Crystal & Symmetry & observed & Functional & Remark & Enthalpy of formation [eV atom⁻¹] \\
\hline
cubic zirconia & - & ZrO2 (monoclinic, P21/c): formation enthalpy = -261.5 kcal/mol (298 K) & HSE06 & doubtful: it includes the strain energy of another functional's geometry & -3.60 \\
In4S2SeTe3 & Imm2 & - & BEEF-vdW & - & -0.23 \\
trigonal O$_{12}$PbSnW$_2$Zn$_2$ & P-3 & - & r²SCAN & - & -1.81 \\
tetragonal PdPtSi & P4/nmm & - & PBEsol & - & -0.72 \\
MgCdZn4S6 & P3m1 & - & PBEsol & - & -0.86 \\
Nb4CrOsB4 & P4/m & - & SCAN+rVV10 & doubtful: it includes the strain energy of another functional's geometry & -0.65 \\
monoclinic AgIr$_3$Ni & Cm & - & PBEsol & - & 0.22 \\
monoclinic C$_2$H$_6$Mg & P2$_1$/c & - & r²SCAN+SOC & doubtful: it includes the strain energy of another functional's geometry & -0.16 \\
monoclinic AsBaFTe$_2$ & C2/m & - & LAK & doubtful: it includes the strain energy of another functional's geometry & -1.60 \\
tetragonal C$_5$Si$_3$Ti$_2$ & I-4m2 & - & rMS-RPBEl & doubtful: it includes the strain energy of another functional's geometry & -0.16 \\
rhombohedral Hg$_4$Se$_2$SnTe$_3$ & R3m & - & BEEF-vdW & doubtful: it includes the strain energy of another functional's geometry & 0.00 \\
Sc2PdGa2 & P4/mbm & - & PBEsol & - & -0.78 \\
Ba5BiPO2 & Cm & - & PBEsol & - & -1.63 \\
trigonal AuBi$_4$CuIn$_2$ & P3m1 & - & PET-MAD-S 1.6 (machine-learned potential) & - & 0.03 \\
triclinic O$_8$P$_2$Zn$_3$ & P-1 & O8P2Zn3 (phase not stated): formation enthalpy = -2892 kJ/mol (298 K) & HSE06 & - & -2.05 \\
MgCu2O3 & Cmmm & - & RPA@r²SCAN & - & -1.21 \\
monoclinic selenium dioxide & C2/c & SeO2 (P42/mbc): formation enthalpy = -225.4 kJ/mol (298 K) & rev-vdW-DF2 & doubtful: it relaxed to a cell whose proportions differ from the given one's by over 8% & -0.74 \\
monoclinic CdHg$_2$Mg$_2$S$_8$Zn$_3$ & Pm & - & LAK & doubtful: it includes the strain energy of another functional's geometry & -0.94 \\
Ni3Ge & P63/mmc & Ni3Ge (Pm-3m): formation enthalpy = -117 kJ/mol & MS-PBEl & doubtful: it includes the strain energy of another functional's geometry & -0.28 \\
tetragonal AlGaN$_4$Sc$_2$ & I-4 & - & r²SCAN & - & -1.42 \\
rhombohedral Hg$_4$S$_4$SnTe & R3m & - & r²SCAN+rVV10 & - & -0.18 \\
Ir2AlInO8 & P-1 & - & PBEsol & - & -1.43 \\
Sc4Po3Te & Pm-3m & - & optB88-vdW & - & -0.87 \\
monoclinic Pt$_3$S$_3$Se$_5$Sn & Pm & - & MS0 & doubtful: it includes the strain energy of another functional's geometry & -0.39 \\